Computed values

Q: What does DFT-LDA give for C2H8ClN5O (space group P-1) (remark: doubtful)?
A: The effective mass of electrons is 5.85 m0.

Task: estimate the r²SCAN result for MgAlInPbO$_6$ (space group R3).
Answer: calculated E$_{gap}$ 1.83 eV